[ωB97M-V/SMD//B3LYP-D4 with no outer waters] aqueous-phase [Ni(CH4N2S)(H2O)5]2+, octahedral, triplet, ligand bound by 1 S; ligand, in any protonation state: thiourea: HOMO energy = -9.170 eV, LUMO energy (may be a diffuse state) = 0.379 eV, continuum solvation energy = -844.3 kJ/mol, dipole moment (about the center of mass) = 7.33 D
[ωB97M-V/SMD//B3LYP-D4 with no outer waters] aqueous-phase [Ga(C3H3O4)(H2O)5]2+, octahedral, singlet, ligand bound by 1 carboxyl O, protonated at carboxyl O; ligand, in any protonation state: malonate: HOMO energy = -11.063 eV, LUMO energy (may be a diffuse state) = 0.255 eV, continuum solvation energy = -941.0 kJ/mol, dipole moment (about the center of mass) = 17.22 D
[ωB97M-V/SMD//B3LYP-D4 with no outer waters] aqueous [Zn(C3H4N2)(H2O)5]²⁺, octahedral, singlet, ligand bound by 1 ring N, protonated at ring N; ligand, in any protonation state: imidazole: HOMO energy = -9.369 eV, LUMO energy (may be a diffuse state) = 0.349 eV, continuum solvation energy = -833.8 kJ/mol, dipole moment (about the center of mass) = 6.66 D
[ωB97M-V/SMD//B3LYP-D4 with no outer waters] aqueous [As(C2O4)(OH)], trigonal pyramidal, singlet, ligand bound by 2 carboxyl O; ligand, in any protonation state: oxalate: HOMO energy = -10.730 eV, LUMO energy (may be a diffuse state) = 0.283 eV, continuum solvation energy = -117.8 kJ/mol, dipole moment = 12.67 D